Computed values

| crystal | space group | case | method | remark | result | lab value |
|---|---|---|---|---|---|---|
| CsAlO2 | Fd-3m | Sn substituting for Al, 1 in 8 | PBEsol | - | cell parameter a 8.273 Å; average bond length at the dopant site (4 nearest neighbors) 2.001 Å; lattice volume change on a per-atom basis 5.756 % | - |
| As2OSi2 | Cmc2_1 | - | PBEsol | - | cell parameter a 10.40 Å; cell length b 6.313 Å; unit-cell edge length c 6.017 Å; density 3.733 g/cm3; average nearest-neighbor distance ⟨dNN⟩ 1.944 Å; average distance from Si to the nearest atom 1.674 Å | - |
| As2GaIn3P2 | P-4m2 | Sn_{Ga} defect, 1 in every 4 substituted | PBE | - | cell parameter a 4.246 Å; unit-cell edge length c 11.97 Å; average bond length at the dopant site (4 nearest neighbors) 2.690 Å; lattice volume change on a per-atom basis 2.245 % | - |
| CSi3 | P-4m2 | - | PBEsol | - | cell parameter a 3.409 Å; unit-cell edge length c 5.006 Å | - |
| GaAlS3 | R3c | - | PBEsol | - | cell parameter a 6.073 Å; unit-cell edge length c 16.43 Å | - |
| wurtzite InN | P6_3mc | O_{N} defect, 1 in every 18 substituted | r2SCAN | - | cell parameter a 3.557 Å; unit-cell edge length c 5.745 Å; average bond length at the dopant site (4 nearest neighbors) 2.237 Å; lattice volume change on a per-atom basis 0.631 % | - |
| Pb2TeSe | Pmc21 | - | PBEsol | - | cell parameter a 4.438 Å; cell length b 4.439 Å; unit-cell edge length c 12.70 Å; density 8.242 g/cm3; average nearest-neighbor distance ⟨dNN⟩ 3.030 Å; min. internuclear distance 2.949 Å | - |
| delta-NW | P-6m2 | - | PBE | - | cell parameter a 2.868 Å; unit-cell edge length c 2.902 Å | a = 2.893, c = 2.826 Å (hexagonal, WC type (Bh), possibly oxygen-containing) |
| ilmenite-type MnNiO3 | - | - | PBE | not the ground state | cell parameter a 4.959 Å; unit-cell edge length c 13.66 Å; density 5.533 g/cm3; average nearest-neighbor distance ⟨dNN⟩ 1.936 Å; average distance from Ni to its 6 nearest neighbors 2.059 Å | a = 4.905, c = 13.582 Å (ilmenite) |
| SnGeS4 | I-4 | - | PBEsol | - | cell parameter a 5.694 Å; unit-cell edge length c 9.410 Å | - |
| Al3As3GaP | R3m | Si_{Ga} defect, 1 in every 4 substituted | PBE | - | cell parameter a 4.023 Å; unit-cell edge length c 39.04 Å; average bond length at the dopant site (4 nearest neighbors) 2.367 Å; lattice volume change on a per-atom basis -0.361 % | - |
| CoFe6Ni2Pd | P4mm | - | r2SCAN | - | cell parameter a 2.731 Å; unit-cell edge length c 16.01 Å | - |
| O4RuV | Cmmm | - | LDA | - | cell parameter a 6.468 Å; cell length b 6.567 Å; unit-cell edge length c 2.734 Å; density 6.178 g/cm3; average nearest-neighbor distance ⟨dNN⟩ 1.887 Å; min. internuclear distance 1.872 Å | - |
| β-Ga2Se3 | Cc | Pb_{Ga} defect (site 2 of 2), 1 in every 12 substituted | PBE | - | cell parameter a 6.900 Å; cell length b 12.11 Å; unit-cell edge length c 6.891 Å; average bond length at the dopant site (4 nearest neighbors) 2.820 Å; lattice volume change on a per-atom basis 3.182 % | - |
| S2SeTeV2 | P3m1 | - | PBE+D3(BJ) | - | cell parameter a 3.243 Å; unit-cell edge length c 12.26 Å | - |
| MnFe2Co2 | C2/m | - | PBE | - | cell parameter a 9.062 Å; cell length b 2.835 Å; unit-cell edge length c 6.360 Å; density 8.097 g/cm3; average nearest-neighbor distance ⟨dNN⟩ 2.455 Å; conventional unit cell angle β 134.4 ° | - |
| tetragonal Si2W | - | - | PBE | - | cell parameter a 3.232 Å; unit-cell edge length c 7.876 Å | a = 3.212, c = 7.835 Å (MoSi2 type) |
| Ge3N4 | I-43d | - | PBEsol | - | cell parameter a 6.838 Å | - |
| MgO2Zn | R-3m | Cl_{O} defect, 1 in every 14 substituted | PBEsol | - | cell parameter a 3.078 Å; unit-cell edge length c 14.96 Å; average bond length at the dopant site (6 nearest neighbors) 2.420 Å; lattice volume change on a per-atom basis 7.367 % | - |
| Nb2CN | Imm2 | O substituting for N, 1 in 8 | r2SCAN | - | cell parameter a 3.004 Å; cell length b 5.732 Å; unit-cell edge length c 5.198 Å; average bond length at the dopant site (6 nearest neighbors) 2.278 Å; lattice volume change on a per-atom basis 0.058 % | - |
| W3MoSe3Te5 | Pm | As substituting for Se (site 1 of 3), 1 in 6 | PBE+D3(BJ) | - | cell parameter a 6.220 Å; cell length b 3.402 Å; unit-cell edge length c 12.97 Å; average bond length at the dopant site (3 nearest neighbors) 2.600 Å; lattice volume change on a per-atom basis -1.163 % | - |
| TiMoS3Te | P3m1 | Fe substituting for Ti, 1 in 4 | rev-vdW-DF2 | doubtful | cell parameter a 3.267 Å; unit-cell edge length c 12.73 Å; average bond length at the dopant site (3 nearest neighbors) 2.337 Å; lattice volume change on a per-atom basis -2.355 % | - |
| Ge2SSe | Pmc21 | - | rev-vdW-DF2 | - | cell parameter a 3.787 Å; cell length b 4.357 Å; unit-cell edge length c 10.81 Å; density 4.770 g/cm3; average nearest-neighbor distance ⟨dNN⟩ 2.485 Å; average interlayer spacing 5.407 Å | - |
| SnGe7 | Cm | P substituting for Ge (site 7 of 7), 1 in 28 | PBEsol | - | cell parameter a 15.12 Å; cell length b 4.092 Å; unit-cell edge length c 7.099 Å; average bond length at the dopant site (4 nearest neighbors) 2.460 Å; lattice volume change on a per-atom basis -0.337 % | - |